First-principles data

MACE-MPA-0 (machine-learned potential) predicts that Ni2Cu2InSn (I4mm, #107) has a formation energy per atom of -0.08 eV/atom.